We ran r²SCAN on a Ga atom (bonded to 4 O; 3.55 Å from the defect) at an O vacancy holding two H (charge +2; as one H on metal and a hydroxyl; the missing O was bonded to 2 In, 1 Ga and 1 Zn; nearest metals In at 2.0 Å, Zn at 2.1 Å, Ga at 2.3 Å, In at 2.8 Å and Zn at 3.2 Å) in amorphous InGaZnO4 (remark: such values missed their lab check; a learned potential made the glass; the sign means little, as η is near 1) and found that its quadrupole coupling C_Q of ⁷¹Ga is 24.8 MHz and its field-gradient asymmetry η is 0.92.